Calculated properties

r²SCAN gives an O atom (bonded to 4 In; 3.23 Å from the defect) at an O vacancy with one H 2.1 Å away (charge -1; as H on metal; the missing O was bonded to 2 In and 1 Ga; the metals nearest to the vacant site are Ga at 1.6 Å, In at 2.0 Å, In at 2.2 Å, In at 3.7 Å and Ga at 3.7 Å) in amorphous In-Ga oxide (In:Ga = 1:1) (remark: not checked against measurements; a learned potential made the glass; it may ionize in a larger cell; metals trap two of the electrons, and in HSE06 such forms are almost never as stable as charge +1; without the cell's charged background, about 0.2 eV higher per unit of positive charge; with the core hole its sign may differ) an O 1s binding energy shift in the initial-state approximation, relative to the O mean in the pristine film of 0.33 eV and an O 1s binding energy shift in the initial-state approximation, relative to the same atom without the defect of -0.10 eV.
r²SCAN gives an O atom (bonded to 1 In and 3 Zn; 2.90 Å from the defect) (the higher in shift of 2 such) at an O vacancy holding two H (charge +2; as one H on metal and a hydroxyl; the missing O was bonded to 1 In and 3 Zn; nearest metals Zn at 1.9 Å, Zn at 2.0 Å, In at 2.2 Å, Zn at 2.2 Å and Zn at 2.8 Å) in amorphous In-Zn mixed oxide with a molar In-to-Zn ratio of 1:2 (remark: not checked against measurements; a learned potential made the glass; without the cell's charged background, about 0.2 eV higher per unit of positive charge; with the core hole its sign may differ) an O 1s binding energy shift in the initial-state approximation, relative to the O mean in the pristine film of 0.52 eV and an O 1s binding energy shift in the initial-state approximation, relative to the same atom without the defect of -0.19 eV.
r²SCAN gives an O atom (bonded to 3 In; 2.21 Å from the defect) at an O vacancy holding one H (charge +1; as H on metal; the missing O was bonded to 3 In; nearest metals In at 2.1 Å, In at 2.2 Å, In at 2.3 Å, In at 3.1 Å and In at 3.2 Å) in amorphous form of In2O3 (remark: not checked against measurements; a learned potential made the glass; without the cell's charged background, about 0.2 eV higher per unit of positive charge; with the core hole its sign may differ) an O 1s binding energy shift in the initial-state approximation, relative to the O mean in the pristine film of 0.05 eV and an O 1s binding energy shift in the initial-state approximation, relative to the same atom without the defect of 0.10 eV.
r²SCAN predicts that an O atom (bonded to 1 In and 2 Ga; 2.77 Å from the defect) at interstitial H (charge -1; as a hydroxyl; nearest metals Ga at 2.5 Å, In at 2.6 Å, In at 2.7 Å, Ga at 2.8 Å and In at 3.5 Å) in amorphous In-Ga mixed oxide with a molar In-to-Ga ratio of 2:1 (remark: not checked against measurements; a learned potential made the glass; it may ionize in a larger cell; metals trap two of the electrons, and in HSE06 such forms are almost never as stable as charge +1; without the cell's charged background, about 0.2 eV higher per unit of positive charge; with the core hole its sign may differ) has an O 1s binding energy shift in the initial-state approximation, relative to the O mean in the pristine film of 0.03 eV and an O 1s binding energy shift in the initial-state approximation, relative to the same atom without the defect of 0.07 eV.
r²SCAN gives an O atom (bonded to 1 In and 2 Ga; 3.33 Å from the defect) at an O vacancy (charge +2; the missing O was bonded to 1 Ga and 2 Zn; nearest metals Zn at 2.3 Å, Zn at 2.4 Å, Ga at 2.5 Å, Zn at 2.9 Å and Ga at 3.0 Å) in a-InGaZnO (In:Ga:Zn = 1:3:6) (remark: not checked against measurements; a learned potential made the glass; without the cell's charged background, about 0.2 eV higher per unit of positive charge; with the core hole its sign may differ) an O 1s binding energy shift in the initial-state approximation, relative to the O mean in the pristine film of 0.54 eV and an O 1s binding energy shift in the initial-state approximation, relative to the same atom without the defect of -0.01 eV.
r²SCAN gives an O atom (bonded to 1 Ga and 2 Zn; 3.52 Å from the defect) at an O vacancy with one H 3.0 Å away (charge -1; as H on metal; the missing O was bonded to 2 Ga and 2 Zn; the metals nearest to the vacant site are Ga at 1.1 Å, Ga at 1.7 Å, Zn at 2.5 Å, Ga at 3.2 Å and Zn at 3.4 Å) in amorphous Ga-Zn oxide (Ga:Zn = 2:1) (remark: not checked against measurements; a learned potential made the glass; metals trap two of the electrons; includes a lasting rearrangement of the glass; without the cell's charged background, about 0.2 eV higher per unit of positive charge; with the core hole its sign may differ) an O 1s binding energy shift in the initial-state approximation, relative to the O mean in the pristine film of 0.20 eV and an O 1s binding energy shift in the initial-state approximation, relative to the same atom without the defect of 0.20 eV.
r²SCAN predicts that an O atom (bonded to 3 Zn; 3.19 Å from the defect) at interstitial H (charge -1; as H on metal; nearest metals Zn at 1.6 Å, Zn at 1.8 Å, Zn at 3.1 Å, Zn at 3.2 Å and Ga at 3.3 Å) in amorphous Ga-Zn mixed oxide with a molar Ga-to-Zn ratio of 1:5 (remark: not checked against measurements; a learned potential made the glass; usually not the lowest form at this charge; without the cell's charged background, about 0.2 eV higher per unit of positive charge; with the core hole its sign may differ) has an O 1s binding energy shift in the initial-state approximation, relative to the O mean in the pristine film of -0.64 eV and an O 1s binding energy shift in the initial-state approximation, relative to the same atom without the defect of -0.12 eV.
r²SCAN predicts that an O atom (bonded to 2 Ga and 2 Zn; 3.33 Å from the defect) at an O vacancy holding two H (charge +2; as one H on metal and a hydroxyl; the missing O was bonded to 2 Ga and 1 Zn; nearest metals Ga at 1.9 Å, Ga at 1.9 Å, Ga at 3.5 Å, Zn at 3.8 Å and Ga at 3.8 Å) in amorphous Ga-Zn oxide (Ga:Zn = 1:1) (remark: not checked against measurements; a learned potential made the glass; includes a lasting rearrangement of the glass; without the cell's charged background, about 0.2 eV higher per unit of positive charge; with the core hole its sign may differ) has an O 1s binding energy shift in the initial-state approximation, relative to the O mean in the pristine film of 0.55 eV and an O 1s binding energy shift in the initial-state approximation, relative to the same atom without the defect of -0.08 eV.
r²SCAN predicts that an O atom (bonded to 4 Zn; 3.28 Å from the defect) at an O vacancy holding one H (charge -1; as H on metal; the missing O was bonded to 1 Ga and 2 Zn; nearest metals Zn at 1.5 Å, Ga at 1.6 Å, Zn at 1.9 Å, Ga at 3.2 Å and Zn at 3.2 Å) in amorphous Ga-Zn oxide (Ga:Zn = 1:2) (remark: not checked against measurements; a learned potential made the glass; metals trap two of the electrons, and in HSE06 such forms are almost never as stable as charge +1; without the cell's charged background, about 0.2 eV higher per unit of positive charge; with the core hole its sign may differ) has an O 1s binding energy shift in the initial-state approximation, relative to the O mean in the pristine film of -0.27 eV and an O 1s binding energy shift in the initial-state approximation, relative to the same atom without the defect of -0.34 eV.
r²SCAN predicts that an O atom (neighbours Zn at 1.95 Å (which has 4 O), In at 2.01 Å (6 O), In at 2.06 Å (6 O); 2.41 Å from the defect) at an O vacancy with one H 3.6 Å away (charge -1; as H on metal; the missing O was bonded to 3 In and 1 Ga; the metals nearest to the vacant site are Zn at 1.5 Å, Ga at 1.6 Å, In at 2.5 Å, Zn at 2.8 Å and Zn at 3.5 Å) in a-InGaZnO (In:Ga:Zn = 3:1:2) (remark: not checked against measurements; a learned potential made the glass; it may ionize in a larger cell; metals trap two of the electrons, and in HSE06 such forms are almost never as stable as charge +1; without the cell's charged background, about 0.2 eV higher per unit of positive charge; with the core hole its sign may differ) has an O 1s binding energy shift in the initial-state approximation, relative to the O mean in the pristine film of -0.98 eV and an O 1s binding energy shift in the initial-state approximation, relative to the same atom without the defect of -0.53 eV.
r²SCAN gives an O atom (bonded to 2 In, 1 Ga and 1 Zn; 3.42 Å from the defect) at an O vacancy holding one H (charge -1; as H on metal; the missing O was bonded to 3 In and 1 Zn; nearest metals In at 1.8 Å, In at 2.2 Å, Zn at 2.2 Å, In at 2.3 Å and Zn at 3.7 Å) in amorphous In-Ga-Zn oxide (In:Ga:Zn = 2:1:2) (remark: not checked against measurements; a learned potential made the glass; it may ionize in a larger cell; metals trap two of the electrons, and in HSE06 such forms are almost never as stable as charge +1; without the cell's charged background, about 0.2 eV higher per unit of positive charge; with the core hole its sign may differ) an O 1s binding energy shift in the initial-state approximation, relative to the O mean in the pristine film of -0.24 eV and an O 1s binding energy shift in the initial-state approximation, relative to the same atom without the defect of -0.01 eV.
r²SCAN predicts that an O atom (bonded to 1 In, 1 Ga and 2 Zn; 3.13 Å from the defect) at an O vacancy (charge 0; the missing O was bonded to 2 In, 1 Ga and 1 Zn; nearest metals Zn at 1.7 Å, Ga at 2.0 Å, In at 2.4 Å, In at 2.6 Å and Ga at 3.2 Å) in a-InGaZnO (In:Ga:Zn = 4:1:1) (remark: not checked against measurements; a learned potential made the glass; with the core hole its sign may differ) has an O 1s binding energy shift in the initial-state approximation, relative to the O mean in the pristine film of -0.16 eV and an O 1s binding energy shift in the initial-state approximation, relative to the same atom without the defect of -0.30 eV.
r²SCAN predicts that an O atom (of a hydroxyl; neighbours Zn at 1.98 Å (which has 5 O), Zn at 2.19 Å (5 O), In at 2.28 Å (4 O); H at 0.976 Å; 0.98 Å from the defect) at interstitial H (charge -1; as a hydroxyl; nearest metals Zn at 2.5 Å, Zn at 2.7 Å, In at 2.7 Å, In at 3.0 Å and In at 3.0 Å) in amorphous In-Zn mixed oxide with a molar In-to-Zn ratio of 2:1 (remark: not checked against measurements; a learned potential made the glass; the structure isn't a minimum in HSE06; it may ionize in a larger cell; metals trap two of the electrons, and in HSE06 such forms are almost never as stable as charge +1; includes a lasting rearrangement of the glass; without the cell's charged background, about 0.2 eV higher per unit of positive charge; with the core hole its sign may differ) has an O 1s binding energy shift in the initial-state approximation, relative to the O mean in the pristine film of 0.14 eV and an O 1s binding energy shift in the initial-state approximation, relative to the same atom without the defect of 0.29 eV.
r²SCAN predicts that an O atom (bonded to 1 In, 2 Ga and 1 Zn; to 2 In, 1 Ga and 1 Zn without the defect; 2.89 Å from the defect) at an O vacancy with one H 6.8 Å away (charge +1; as H on metal; the missing O was bonded to 2 In, 1 Ga and 1 Zn; the metals nearest to the vacant site are Zn at 1.9 Å, In at 1.9 Å, Ga at 2.3 Å, In at 2.5 Å and In at 3.4 Å) in a-InGaZnO (In:Ga:Zn = 3:2:1) (remark: not checked against measurements; a learned potential made the glass; includes a lasting rearrangement of the glass; without the cell's charged background, about 0.2 eV higher per unit of positive charge; with the core hole its sign may differ) has an O 1s binding energy shift in the initial-state approximation, relative to the O mean in the pristine film of -0.28 eV and an O 1s binding energy shift in the initial-state approximation, relative to the same atom without the defect of -0.12 eV.
r²SCAN predicts that an O atom (bonded to 3 In and 1 Zn; 3.36 Å from the defect) at an O vacancy (charge 0; the missing O was bonded to 3 In; nearest metals In at 2.0 Å, In at 2.3 Å, In at 2.6 Å, Zn at 3.2 Å and Zn at 3.3 Å) in amorphous In-Zn mixed oxide with a molar In-to-Zn ratio of 1:1 (remark: not checked against measurements; a learned potential made the glass; it may ionize in a larger cell; with the core hole its sign may differ) has an O 1s binding energy shift in the initial-state approximation, relative to the O mean in the pristine film of 0.15 eV and an O 1s binding energy shift in the initial-state approximation, relative to the same atom without the defect of 0.05 eV.
r²SCAN gives an O atom (bonded to 1 In and 2 Ga; 3.01 Å from the defect) at an O vacancy holding one H (charge -1; as H on metal; the missing O was bonded to 2 In and 1 Zn; nearest metals In at 1.5 Å, In at 1.8 Å, Zn at 2.1 Å, Ga at 3.3 Å and Zn at 3.5 Å) in low-density non-crystalline InGaZnO4 (mass density 5.24 g/cm³) (remark: not checked against measurements; a learned potential made the glass; it may ionize in a larger cell; metals trap two of the electrons, and in HSE06 such forms are almost never as stable as charge +1; without the cell's charged background, about 0.2 eV higher per unit of positive charge; with the core hole its sign may differ) an O 1s binding energy shift in the initial-state approximation, relative to the O mean in the pristine film of -0.07 eV and an O 1s binding energy shift in the initial-state approximation, relative to the same atom without the defect of -0.04 eV.
r²SCAN gives an O atom (bonded to 4 In; 3.38 Å from the defect) at an O vacancy with one H 3.8 Å away (charge -1; as H on metal; the missing O was bonded to 1 Ga and 2 Zn; the metals nearest to the vacant site are In at 1.6 Å, In at 1.8 Å, Zn at 1.9 Å, Zn at 3.5 Å and In at 3.6 Å) in a-InGaZnO (In:Ga:Zn = 5:1:3) (remark: not checked against measurements; a learned potential made the glass; it may ionize in a larger cell; metals trap two of the electrons, and in HSE06 such forms are almost never as stable as charge +1; without the cell's charged background, about 0.2 eV higher per unit of positive charge; with the core hole its sign may differ) an O 1s binding energy shift in the initial-state approximation, relative to the O mean in the pristine film of 0.03 eV and an O 1s binding energy shift in the initial-state approximation, relative to the same atom without the defect of -0.01 eV.
r²SCAN predicts that an O atom (bonded to 1 In and 2 Ga; 3.10 Å from the defect) at an O vacancy holding two H (charge +2; as one H on metal and a hydroxyl; the missing O was bonded to 1 In, 2 Ga and 1 Zn; nearest metals Ga at 1.8 Å, Ga at 2.3 Å, In at 2.4 Å, Zn at 2.8 Å and Ga at 3.4 Å) in a-InGaZnO (In:Ga:Zn = 2:3:1) (remark: not checked against measurements; a learned potential made the glass; without the cell's charged background, about 0.2 eV higher per unit of positive charge; with the core hole its sign may differ) has an O 1s binding energy shift in the initial-state approximation, relative to the O mean in the pristine film of -0.06 eV and an O 1s binding energy shift in the initial-state approximation, relative to the same atom without the defect of 0.01 eV.
r²SCAN gives an O atom (bonded to 1 In and 2 Ga; 2.78 Å from the defect) at an O vacancy (charge 0; the missing O was bonded to 3 Ga; nearest metals Ga at 1.9 Å, Ga at 2.2 Å, Ga at 2.4 Å, Ga at 2.6 Å and Ga at 3.9 Å) in amorphous In-Ga oxide (In:Ga = 1:5) (remark: not checked against measurements; a learned potential made the glass; with the core hole its sign may differ) an O 1s binding energy shift in the initial-state approximation, relative to the O mean in the pristine film of -0.16 eV and an O 1s binding energy shift in the initial-state approximation, relative to the same atom without the defect of -0.06 eV.
r²SCAN gives an O atom (bonded to 1 In and 2 Ga; 3.80 Å from the defect) at an O vacancy (charge 0; the missing O was bonded to 1 In and 2 Ga; nearest metals Ga at 1.5 Å, In at 1.5 Å, Ga at 2.5 Å, Ga at 3.3 Å and In at 3.4 Å) in amorphous In-Ga oxide (In:Ga = 1:2) (remark: not checked against measurements; a learned potential made the glass; with the core hole its sign may differ) an O 1s binding energy shift in the initial-state approximation, relative to the O mean in the pristine film of 0.53 eV and an O 1s binding energy shift in the initial-state approximation, relative to the same atom without the defect of -0.03 eV.
r²SCAN predicts that an O atom (bonded to 1 In, 1 Ga and 2 Zn; 3.49 Å from the defect) at an O vacancy (charge 0; the missing O was bonded to 4 Zn; nearest metals Zn at 1.6 Å, Zn at 1.6 Å, Zn at 1.7 Å, Zn at 2.1 Å and Ga at 3.5 Å) in a-InGaZnO (In:Ga:Zn = 5:1:6) (remark: not checked against measurements; a learned potential made the glass; with the core hole its sign may differ) has an O 1s binding energy shift in the initial-state approximation, relative to the O mean in the pristine film of 0.82 eV and an O 1s binding energy shift in the initial-state approximation, relative to the same atom without the defect of -0.07 eV.
r²SCAN gives an O atom (neighbours Ga at 1.77 Å (which has 4 O), Ga at 1.78 Å (4 O); 1.89 Å from the defect) at an O vacancy (charge +2; the missing O was bonded to 3 Ga; nearest metals Ga at 2.4 Å, Ga at 2.7 Å, Ga at 2.8 Å, Ga at 3.0 Å and Ga at 3.0 Å) in amorphous Ga2O3 (remark: not checked against measurements; a learned potential made the glass; without the cell's charged background, about 0.2 eV higher per unit of positive charge; with the core hole its sign may differ) an O 1s binding energy shift in the initial-state approximation, relative to the O mean in the pristine film of -1.14 eV and an O 1s binding energy shift in the initial-state approximation, relative to the same atom without the defect of -0.73 eV.
r²SCAN predicts that an O atom (bonded to 2 In and 1 Ga; 3.60 Å from the defect) at interstitial H (charge -1; as a hydroxyl; nearest metals Ga at 2.3 Å, Zn at 2.6 Å, Ga at 2.6 Å, In at 2.8 Å and In at 2.8 Å) in a-InGaZnO (In:Ga:Zn = 2:1:3) (remark: not checked against measurements; a learned potential made the glass; metals trap two of the electrons, and in HSE06 such forms are almost never as stable as charge +1; includes a lasting rearrangement of the glass; without the cell's charged background, about 0.2 eV higher per unit of positive charge; with the core hole its sign may differ) has an O 1s binding energy shift in the initial-state approximation, relative to the O mean in the pristine film of -0.05 eV and an O 1s binding energy shift in the initial-state approximation, relative to the same atom without the defect of 0.17 eV.
r²SCAN predicts that an O atom (bonded to 4 Zn; 2.98 Å from the defect) at an O vacancy (charge +2; the missing O was bonded to 1 In and 3 Zn; nearest metals Zn at 2.4 Å, In at 2.4 Å, Zn at 2.5 Å, Zn at 2.7 Å and Zn at 2.9 Å) in amorphous In-Zn oxide (In:Zn = 1:3) (remark: not checked against measurements; a learned potential made the glass; without the cell's charged background, about 0.2 eV higher per unit of positive charge; with the core hole its sign may differ) has an O 1s binding energy shift in the initial-state approximation, relative to the O mean in the pristine film of 0.65 eV and an O 1s binding energy shift in the initial-state approximation, relative to the same atom without the defect of 0.15 eV.
r²SCAN predicts that an O atom (of a hydroxyl; neighbours Ga at 1.95 Å (which has 5 O), Zn at 1.97 Å (4 O); H at 0.990 Å; 0.99 Å from the defect) at interstitial H (charge +1; as a hydroxyl; nearest metals Zn at 2.2 Å, Zn at 2.6 Å, Ga at 2.7 Å, Ga at 2.8 Å and In at 2.9 Å) in a-InGaZnO (In:Ga:Zn = 1:2:1) (remark: not checked against measurements; a learned potential made the glass; without the cell's charged background, about 0.2 eV higher per unit of positive charge; with the core hole its sign may differ) has an O 1s binding energy shift in the initial-state approximation, relative to the O mean in the pristine film of 0.60 eV and an O 1s binding energy shift in the initial-state approximation, relative to the same atom without the defect of 0.65 eV.
r²SCAN gives an O atom (bonded to 2 In and 1 Zn; 3.30 Å from the defect) at interstitial H (charge +1; as a hydroxyl; nearest metals In at 2.6 Å, Ga at 2.7 Å, In at 2.7 Å, In at 2.8 Å and In at 2.8 Å) in a-InGaZnO (In:Ga:Zn = 3:1:1) (remark: not checked against measurements; a learned potential made the glass; without the cell's charged background, about 0.2 eV higher per unit of positive charge; with the core hole its sign may differ) an O 1s binding energy shift in the initial-state approximation, relative to the O mean in the pristine film of 0.12 eV and an O 1s binding energy shift in the initial-state approximation, relative to the same atom without the defect of 0.07 eV.
r²SCAN predicts that an O atom (neighbours Ga at 1.84 Å (which has 4 O), Ga at 1.88 Å (5 O), Ga at 1.93 Å (5 O)) in amorphous Ga-Zn mixed oxide with a molar Ga-to-Zn ratio of 5:1 (quenched structure 8, no defects) (remark: not checked against measurements; a learned potential made the glass) has an O 1s binding energy shift in the initial-state approximation, relative to the O mean in the pristine film of -0.30 eV.
r²SCAN gives an O atom (bonded to 2 Ga and 1 Zn; 2.80 Å from the defect) at an O vacancy (charge +2; the missing O was bonded to 2 Ga and 1 Zn; nearest metals Zn at 2.0 Å, Ga at 2.4 Å, Ga at 3.0 Å, Zn at 3.5 Å and In at 3.6 Å) in amorphous In-Ga-Zn oxide (In:Ga:Zn = 1:4:1) (remark: not checked against measurements; a learned potential made the glass; without the cell's charged background, about 0.2 eV higher per unit of positive charge; with the core hole its sign may differ) an O 1s binding energy shift in the initial-state approximation, relative to the O mean in the pristine film of 0.14 eV and an O 1s binding energy shift in the initial-state approximation, relative to the same atom without the defect of 0.13 eV.
r²SCAN gives an O atom (neighbours In at 2.03 Å (which has 4 O), In at 2.10 Å (6 O), In at 2.20 Å (5 O); 2.63 Å from the defect) at an O vacancy holding two H (charge 0; as two H on metals; the missing O was bonded to 3 In and 1 Ga; nearest metals Ga at 2.1 Å, In at 2.2 Å, In at 2.2 Å, In at 2.3 Å and In at 3.6 Å) in amorphous In-Ga oxide (In:Ga = 3:1) (remark: not checked against measurements; a learned potential made the glass; with the core hole its sign may differ) an O 1s binding energy shift in the initial-state approximation, relative to the O mean in the pristine film of -0.56 eV and an O 1s binding energy shift in the initial-state approximation, relative to the same atom without the defect of -0.26 eV.
r²SCAN gives an O atom (bonded to 4 In; 3.31 Å from the defect) at an O vacancy holding one H (charge +1; as H on metal; the missing O was bonded to 3 In; nearest metals In at 1.9 Å, In at 2.0 Å, In at 2.1 Å, In at 3.6 Å and In at 3.7 Å) in amorphous In-Zn mixed oxide with a molar In-to-Zn ratio of 5:1 (remark: not checked against measurements; a learned potential made the glass; without the cell's charged background, about 0.2 eV higher per unit of positive charge; with the core hole its sign may differ) an O 1s binding energy shift in the initial-state approximation, relative to the O mean in the pristine film of 0.20 eV and an O 1s binding energy shift in the initial-state approximation, relative to the same atom without the defect of 0.23 eV.
r²SCAN gives an O atom (bonded to 1 In, 1 Ga and 1 Zn; 3.73 Å from the defect) at an O vacancy (charge +2; the missing O was bonded to 1 In, 2 Ga and 1 Zn; nearest metals Ga at 2.1 Å, Ga at 2.3 Å, In at 2.7 Å, Ga at 3.0 Å and Zn at 3.0 Å) in a-InGaZnO (In:Ga:Zn = 2:1:1) (remark: not checked against measurements; a learned potential made the glass; includes a lasting rearrangement of the glass; without the cell's charged background, about 0.2 eV higher per unit of positive charge; with the core hole its sign may differ) an O 1s binding energy shift in the initial-state approximation, relative to the O mean in the pristine film of -0.26 eV and an O 1s binding energy shift in the initial-state approximation, relative to the same atom without the defect of -0.10 eV.
r²SCAN gives an O atom (bonded to 3 In and 1 Zn; 2.90 Å from the defect) at an O vacancy (charge +2; the missing O was bonded to 2 In and 1 Ga; nearest metals Ga at 1.3 Å, In at 2.4 Å, In at 2.5 Å, Zn at 2.9 Å and In at 3.3 Å) in a-InGaZnO (In:Ga:Zn = 10:1:1) (remark: not checked against measurements; a learned potential made the glass; includes a lasting rearrangement of the glass; without the cell's charged background, about 0.2 eV higher per unit of positive charge; with the core hole its sign may differ) an O 1s binding energy shift in the initial-state approximation, relative to the O mean in the pristine film of 0.41 eV and an O 1s binding energy shift in the initial-state approximation, relative to the same atom without the defect of 0.17 eV.